Computed values

Compound	Case	Method	⟨W–Br⟩ [angstrom]	⟨W–N⟩ [angstrom]	Closest intermolecular C···H contact [angstrom]	Shortest intermolecular H···H distance [angstrom]	Closest intermolecular Br···H contact [angstrom]
solid W(C5H15N2Si)(NtBu)2Br (C5H15N2Si has SMILES CN(C)[N-][Si](C)(C)C)	P21/c molecular crystal, primitive cell of 4 formula units, disorder represented by an ordered model	rev-vdW-DF2	2.519	1.947	2.79	2.25	2.94